Formula, Symmetry, System, Method, Remark, Result
LuLaTe₆, Amm2, -, vdW-DF-C09, -, density of states within about 0.2 eV of the Fermi level 0.252 states/eV per atom
Al₂NP, P4̄m2, "(110) biaxial strain, ε = +1.6%", PBE, -, lowest optical phonon at the zone centre (negative if imaginary) 205.6 cm⁻¹
KCuH3, I4/mcm, -, PBE, -, volume 12.2 Å³ per atom
Ga₂Al₃PSb₄, R3m, "(0001) biaxial strain, ε = +2%", revTPSS, doubtful: the gap is so narrow that the bands may be crossed or inverted, calculated smallest direct gap 0.100 eV